GGA-PBE predicts that HgS (P63mc) has a unit-cell parameter a of 4.238 angstrom and a cell parameter along the c axis of 20.76 angstrom.
r²SCAN gives InN3ScY (Imm2) a theoretical largest gap near EF of 1.613 eV and a theoretical HOMO-LUMO energy gap ΔEHL of 1.613 eV.
HSE06@PBE predicts that the (11-20) surface plane of AsKMg (P63mc) (4.5 Å thick film) has an electron affinity of 1.83 eV.
GGA-PBEsol predicts that a freestanding sheet of BiS4Sb3Se2 has an electron affinity of 5.18 eV.
GGA-PBE predicts that the (11-20) surface of HfTiTaN3 (P3m1) (4.6 Å film) has a DOS within ~0.2 eV of EF of 0.562 states/eV per atom.
PBE0 gives a neutral V_Se center in pyrite-type Se2Zn (24-atom supercell) a theoretical largest gap near EF of 2.382 eV and a theoretical HOMO-LUMO energy gap ΔEHL of 2.382 eV.
GGA-PBE predicts that HgKNiO4Rb3 (Amm2) has a magnetic moment per atom of 0.20 Bohr magnetons per atom.
r²SCAN gives a Bi_Ge center (next to 4 Ge) in ordered Ge0.75Si0.25 (R3m) (1 out of 21) (remark: doubtful: the cell may not be fully relaxed) a unit-cell parameter a of 3.985 angstrom, a cell parameter along the c axis of 19.69 angstrom and an atomic volume change ΔΩ/Ω0 of 2.411 %.
GGA-PBEsol predicts that the (0001) surface plane of NiSi2 (P-3m1) (21.2 Å thick film) has a DOS within ~0.2 eV of EF of 0.433 states/eV per atom.
PBE+D3(BJ) predicts that MoSSe (Pm) has a mean atomic volume of 18.5 Å³/atom.
GGA-PBEsol predicts that Cd substituting for Ag (next to 10 Ag and 2 Cu) in Ag4Cu3Al (Pmm2) (25% Cd) has a DOS within ~0.4 eV of EF of 0.308 states/eV per atom.
GGA-PBEsol gives the (100) surface plane of NbO4V (P-421m) (4.7 Å thick film) a DOS within ~0.2 eV of EF of 0.461 states/eV per atom, a DOS spin polarization near EF of 97.86 % and a highest spin magnetic moment among all atomic sites of 1.672 μB.